We ran DFT-PBEsol on HfAuIn (space group No. 139) and found that its c33 is 159.5 GPa, its c44 is 33.29 GPa, its VRH Poisson's ratio is 0.336, its longitudinal wave velocity of the polycrystalline aggregate is 3.452 km/s, its aggregate shear-wave velocity V_S is 1.716 km/s and its elastic-constant Debye temperature T_D is 206.8 K.

When the neutral oxygen self-interstitial in BaTi₂Nb₂O₆ (space group No. 123) (33-atom cell, from the pure elements) is calculated with hybrid DFT (HSE06) (remark: doubtful: it includes the strain energy of another functional's geometry), the energy of formation is -3.6 eV.

We ran HSE03 on LaBiO₃ (0001) (space group No. 148) (9.9 Å film) and found that its valence band maximum below the vacuum level is 2.6 eV.

We ran rev-vdW-DF2 on IrRhCo₂ (space group No. 119) and found that its DOS near E_F (about ±0.2 eV) is 1.485 states/eV per atom, its mean Fermi velocity ⟨v_F⟩ is 3.029 10⁵ m/s, its spin polarization near the Fermi level is -8.63 % and its maximum atom-resolved spin moment is 1.218 μ_B.

We ran r2SCAN-L on a neutral zirconium-on-aluminum antisite (next to 5 Al, 8 Cu and 1 Zr) in ZrCu₇Al₅ (space group No. 8) (26-atom cell) and found that its DOS near E_F (about ±0.4 eV) is 0.348 states/eV per atom.

We ran SevenNet-l3i5 (machine-learned potential) on BSi₂P (110) (space group No. 122) (12.3 Å film) and found that its E_surf is 1.3 J m-2.

We ran HSE06+D3(BJ) on a 2D sheet of FeOCl-type ZrNCl (3 layers) and found that its valence band maximum below the vacuum level is 7.2 eV.

We ran hybrid DFT (HSE06) on In₂Ga₃P₄As (010) (space group No. 8) (6.0 Å film) and found that its calculated smallest direct gap is 1.480 eV.

When Cr₅Fe₃ (space group No. 65) is calculated with SevenNet-l3i5 (machine-learned potential) (remark: without LO-TO splitting), the highest optical phonon frequency at Γ is 352 cm⁻¹.

We ran r2SCAN+D3(BJ)-ATM on silver replacing indium (6-fold site) in SrIn₅ (space group No. 216) (1 in 20) (remark: doubtful) and found that its DOS near E_F (about ±0.4 eV) is 0.454 states/eV per atom.

When VTiSi₄ (110) (space group No. 22) (6.0 Å film) is calculated with DFT-PBEsol, the mean distance to the closest neighbouring atom is 2.443 Å, the extent of the slab's atomic coordinates along the surface normal is 5.182 Å and the shortest interatomic contact is 2.418 Å.

We ran DFT-PBEsol on AgTlS (010) (space group No. 62) (4.3 Å film) and found that its mean distance to the closest neighbouring atom is 2.548 Å, its extent of the slab's atomic coordinates along the surface normal is 3.751 Å and its shortest interatomic contact is 2.390 Å.